Crystal	Case	Method	Remark	Result
amorphous InGaZnO4 of low density (5.24 g/cm³)	Ga atom (bonded to 4 O; 3.57 Å from the defect) at an O vacancy (charge +2; the missing O was bonded to 1 In, 1 Ga and 1 Zn; nearest metals In at 2.2 Å, Zn at 2.7 Å, Ga at 2.8 Å, Zn at 3.0 Å and Zn at 3.2 Å)	r2SCAN	such values missed their lab check; a learned potential made the glass	⁷¹Ga quadrupole coupling C_Q (eQV_zz/h) -17.3 MHz; quadrupole asymmetry parameter η 0.31
α-cristobalite SiO2(101) with single silanols (one OH per surface Si) at 4.9 per nm²	reaction O-H* + AlEt3 → O-AlEt2* + C2H6 (first ligand exchange), cell cross-section 1.63 nm² parallel to the surface	ωB97M-V//r2SCAN+rVV10 with a CCSD(T) cluster correction	r2SCAN+rVV10 missed its lab check on barriers	energy barrier measured from the adsorbed state 0.69 eV; energy of the transition state above the separated reactants -0.65 eV; reverse barrier height with respect to the products in their adsorbed state 1.88 eV